| compound | space group | case | functional | result |
|---|---|---|---|---|
| MnP-type palladium monosilicide | Pnma, No. 62 | nickel substituting for palladium, on 1 of 16 sublattice sites | r2SCAN | substitution energy 0.31 eV |
| VW3S7Se | Pm, No. 6 | neutral sulfur-site vacancy (site 1 of 7), 24 atoms/cell | LDA | density of states within about 0.4 eV of the Fermi level 0.290 states/eV per atom; net spin moment of the cell 0.005 μB; largest spin moment on one atom 0.001 μB; spin polarisation near the Fermi level -1.22 % |
| Co2TiB4 | Immm, No. 71 | - | r2SCAN | density of states within about 0.4 eV of the Fermi level 0.443 states/eV per atom |
| Ga2MgGeO6 | C2/c, No. 15 | (1 0 0) facet, 8.3 Å thin film | HSEsol | ionization potential 8.54 eV |